DFT results

r2SCAN+rVV10 gives monoclinic HfO2, space group P21/c, doped with lanthanum (6.25% of cation sites) and containing 1.56% compensating oxygen vacancies (polar-phase (001) in-plane lattice, ε∥ = 0%, this phase in its lowest-energy epitaxial orientation, single quasirandom Hf30La2O63 supercell) a density ρ of 9.971 g cm⁻³ and an effective polar optical phonon frequency of 333 cm⁻¹.

rev-vdW-DF2 predicts that solid Hg(SiMe3)2 (molecular crystal, space group Ccce, 4 formula units per primitive cell) has a density ρ of 1.988 g cm⁻³, a smallest unit cell dimension of 8.937 Å, an intermediate lattice parameter of 14.690 Å and a lattice constant along the longest cell axis of 17.662 Å.